With harmonic transition-state theory on rev-vdW-DF2, we obtain for the elementary step CCHCHCHCHC* + O* → CCHCHCHCC* + OH* on Ir(100) (remark: this method missed its lab check on barriers) a log10 k_fwd (s⁻¹ per site, unit coverages) at 200 °C of 0.6, a log10 k_fwd (s⁻¹ per site, unit coverages) at 300 °C of 3.0, a log10 k_fwd (s⁻¹ per site, unit coverages) at 400 °C of 4.6 and a log10 of the backward rate constant in site⁻¹ s⁻¹ at 300 °C and unit coverages of -0.1.

Calculations on the decomposition of the ZnI adsorbate to Zn and I adatoms on molybdenum (110) with harmonic transition-state theory on r2SCAN+rVV10//rev-vdW-DF2 (remark: the same calculation in rev-vdW-DF2 missed its lab check on barriers; a bond is so stretched that an adsorbate may be little more than its pieces) yield a decadic logarithm of the forward rate coefficient in s⁻¹ at 200 °C of 11.8, a decadic logarithm of the forward rate coefficient in s⁻¹ at 300 °C of 11.9 and a decadic logarithm of the forward rate coefficient in s⁻¹ at 400 °C of 11.9.

Calculations on the reaction Rh(CH2CHCHCH2)(Cp)* → Rh(CH2CHCHCH2)* + (Cp)* on Rh(100) with harmonic transition-state theory on r2SCAN+rVV10//rev-vdW-DF2 (remark: the same calculation in rev-vdW-DF2 missed its lab check on barriers; an adsorbate's ring lies on the surface, and has nearly left its metal; it probably has a faster way to split) yield a decadic logarithm of the forward rate coefficient in s⁻¹ at 200 °C of 4.5, a decadic logarithm of the forward rate coefficient in s⁻¹ at 300 °C of 6.0 and a decadic logarithm of the forward rate coefficient in s⁻¹ at 400 °C of 7.0.

With harmonic transition-state theory on optB88-vdW//rev-vdW-DF2, we obtain for the reaction Al(CH3CH(CH2)CH3)2Cl* → Al(CH3CH(CH2)CH3)Cl* + CH3CH(CH2)CH3* on Al/Ru-terminated RuAl(110) (remark: the same calculation in rev-vdW-DF2 missed its lab check on barriers) a decadic logarithm of the forward rate coefficient in s⁻¹ at 200 °C of 10.7, a decadic logarithm of the forward rate coefficient in s⁻¹ at 300 °C of 11.1, a decadic logarithm of the forward rate coefficient in s⁻¹ at 400 °C of 11.4, a log10 of the backward rate constant in site⁻¹ s⁻¹ at 300 °C and unit coverages of 9.1 and a log10 of the probability of reaction per surface impingement from the gas at 300 °C of 0.0.